DFT results

crystal	symmetry	functional	result	measured
YPd4Au2	I4/mmm	DFT-r2SCAN	electron occupation of the 4d subshell per yttrium atom 1.7; E_F-referenced center of mass of the occupied Y 4d partial DOS -2.99 eV; electron occupation of the 4d subshell per palladium atom 9.4; E_F-referenced center of mass of the occupied Pd 4d partial DOS -2.53 eV; electron occupation of the 5d subshell per gold atom 9.7; E_F-referenced center of mass of the occupied Au 5d partial DOS -4.50 eV	-
LuGaTeO6	No. 149	DFT-r2SCAN	electron occupation of the 5d subshell per lutetium atom 1.1; normalized first moment of the occupied Lu 5d projected density of states about the VBM -2.76 eV; electron occupation of the 4f subshell per lutetium atom 14; normalized first moment of the occupied Lu 4f projected density of states about the VBM -1.67 eV; electron occupation of the 4s subshell per gallium atom 0.5; normalized first moment of the occupied Ga 4s projected density of states about the VBM -5.38 eV	-
K4NpPu3O8	R-3m	DFT-HSE06	calculated band-gap energy 1.95 eV	-
Ba-Sr-Pt compound Ba3SrPt8	No. 160	DFT-r2SCAN	ρλ product along the least favorable axis 19.7 ×10⁻¹⁶ Ω m²	-
C20H17ClN2O4	No. 1	r2SCAN+rVV10	bulk elastic modulus 15 GPa	-
UNp2HfN4	P2/m	DFT-r2SCAN	electron occupation of the 5f subshell per neptunium atom 4.0; E_F-referenced center of mass of the occupied Np 5f partial DOS -1.11 eV; electron occupation of the 5d subshell per hafnium atom 2.1; E_F-referenced center of mass of the occupied Hf 5d partial DOS -3.71 eV; electron occupation of the 2p subshell per nitrogen atom 3.8; E_F-referenced center of mass of the occupied N 2p partial DOS -4.23 eV	-
Zr-Co-Sn compound Zr6Co2Sn	No. 71	DFT-r2SCAN	saturation magnetization 0.12 T; spin polarization ratio at the Fermi level 32 %	-
Mn2Co2NiIrAl2	No. 115	DFT-r2SCAN	formation enthalpy -0.54 eV atom⁻¹	-
MgSb2O4	P42/mbc	DFT-r2SCAN	mean atoms-in-molecules (AIM) charge on Mg 1.76 e; mean atoms-in-molecules (AIM) charge on Sb 1.90 e; mean atoms-in-molecules (AIM) charge on O -1.39 e	-
RbVF3	Pm-3m	r2SCAN+U	AFM ordering temperature (T_N) 90 K; mean-field critical temperature 124 K; paramagnetic Curie temperature θ_p -126 K; bandwidth of the spin-wave dispersion 21 meV; speed of the fastest magnons 7.8 km s⁻¹	Néel temperature 130 K (cubic perovskite), Curie-Weiss temperature -190 K (cubic perovskite, magnetic susceptibility)
Ti-Pd-Al compound Ti4PdAl	No. 123	DFT-r2SCAN	real part of the relative permittivity at 633 nm -5.7; optical dielectric constant (imaginary part, 633 nm) 27	-
LiTlZn2Br6	C2/c	r2SCAN+rVV10	shortest Zn–Br bond length 2.38 Å; shortest Li–Br bond length 2.48 Å; shortest Tl–Br bond length 3.18 Å	-
erbium manganese silicide (Er2Mn3Si5)	No. 128	DFT-r2SCAN	N(E_F) 0.41 per eV per atom	-
niobium zinc boride (Nb4ZnB)	No. 124	DFT-r2SCAN	volume 15.3 Å3/atom	-
Y2GeTaN5	No. 36	DFT-r2SCAN	c-axis hole mass m_h,c 0.58 m_0; effective hole mass parallel to a 0.83 m_0; m_h* (∥ b) 1.8 m_0	-
Zn-Al compound Zn3Al	No. 12	DFT-r2SCAN	elastic constant C46 -19.0 GPa	-
DyMoO4Cl	C2/m	r2SCAN shifted to the HSE06 gap	refractive index at 589 nm for light polarized along b 1.91; refractive index at 589 nm for light polarized along c 2.04; refractive index along a* (λ = 589 nm) 2.05	-
barium lanthanum neptunium nitride (Ba2La3NpN6)	No. 12	DFT-r2SCAN	electron occupation of the 6d subshell per neptunium atom 1.9; E_F-referenced center of mass of the occupied Np 6d partial DOS -3.37 eV; electron occupation of the 5f subshell per neptunium atom 3.7; E_F-referenced center of mass of the occupied Np 5f partial DOS -2.04 eV; electron occupation of the 2p subshell per nitrogen atom 4.0; E_F-referenced center of mass of the occupied N 2p partial DOS -2.74 eV	-
lanthanum tantalum nitride (La3Ta2N6)	No. 139	DFT-r2SCAN	N(E_F) 0.16 per eV per atom	-
Ca2MgNi9	R-3m	DFT-r2SCAN	mean Bader basin volume V_Bader of Ca 12.2 Å^3; mean Bader basin volume V_Bader of Mg 6.2 Å^3; mean Bader basin volume V_Bader of Ni 14.9 Å^3	-
cesium thallium cerium selenide (Cs3TlCe2Se6)	No. 12	r2SCAN+rVV10	ΔE_hull 30 meV atom⁻¹; E_coh 4.07 eV atom⁻¹; ρ_calc 5.43 g/cm^3; formation energy with SOC -1.593 eV atom⁻¹	-
lead telluride (Pb2Te3)	No. 15	r2SCAN+rVV10 shifted to the HSE06 gap	refractive index at 589 nm in a direction 52° from the a axis 4.89; principal refractive index at 589 nm (axis inclined 34° to c) 5.28; refractive index at 589 nm for light polarized along b 5.67	-
scandium iron phosphide (ScFe4P12)	No. 204	DFT-r2SCAN	interband ε_2 at 0.5 eV 16; interband ε_2 at 0.75 eV 5.6; interband ε_2 at 1 eV 4.0; interband ε_2 at 1.25 eV 10; interband ε_2 at 1.5 eV 16; interband ε_2 at 2 eV 13	-
Pd-Pt-Sn compound PdPt2Sn4	No. 166	DFT-r2SCAN	mean Bader basin volume V_Bader of Pd 19.8 Å^3; mean Bader basin volume V_Bader of Pt 23.6 Å^3; mean Bader basin volume V_Bader of Sn 20.4 Å^3	-
Mg-Zr-Ru-Rh compound MgZrRuRh	No. 99	DFT-r2SCAN	bulk elastic modulus 151 GPa	-
Cu-Zn compound Cu6Zn5	No. 71	DFT-r2SCAN	PDOS(E_F) of copper 3d orbitals per eV per atom of Cu 0.069; PDOS(E_F) of zinc 3d orbitals per eV per atom of Zn 0.006	-
Zr5Rh6Zn	Immm	DFT-r2SCAN	electric field gradient V_zz at Zn 0.83 ×10²¹ V/m²; EFG asymmetry parameter η at the Zn site 0.38; magnitude of e²qQ/h at the Zn site 2.45 MHz; highest nuclear quadrupole resonance frequency of zinc 0.715 MHz	-
francium potassium scandium bromide (Fr2KScBr6)	No. 225	r2SCAN+rVV10	calculated band-gap energy 3.70 eV	-
Ra3PoSe2	P-3m1	r2SCAN shifted to the HSE06 gap with spin–orbit coupling	long-wavelength refractive index 2.32; ion-clamped dielectric constant 5.38; refractive index n (λ = 589 nm) 2.66; Δn(λ → ∞) 0.013; Δn at 589 nm 0.023; direct optical absorption onset E_onset at 1 μm⁻¹ 2.00 eV	-
HgGeWO6	No. 149	r2SCAN shifted to the HSE06 gap	ordinary-ray index of refraction at a wavelength of 589 nm 2.36; refractive index at 589 nm for light polarized along c 2.30	-
RbICl4	I4/mcm	r2SCAN+rVV10	shortest I–Cl bond length 2.52 Å; shortest Rb–Cl bond length 3.29 Å	-
Y-Sc-Ru-Pt compound YScRuPt	No. 99	DFT-r2SCAN	shear modulus G 59.4 GPa; tensile modulus 156 GPa; lateral contraction ratio ν 0.31; ρ_calc 9.62 g/cm^3; bulk modulus of elasticity 136 GPa; elastic anisotropy (universal index) 0.16	-